Calculated properties

Formula; Space group; Theory; Result
CeFe2Al10; Cmcm, #63; DFT (r2SCAN); K_0 96 GPa
Fe8Co2Ga; C2/m; DFT (r2SCAN); average volume per atom 11.8 A^3/atom